{"formula": "Cu21GeSi2", "sg": "Immm", "xc": "GFN1-xTB (tight binding)", "remark": "doubtful: it includes the strain energy of another functional's geometry", "energy of mixing from Cu7Si and Cu7Ge in the Fm-3m structure [meV/atom]": -9.735}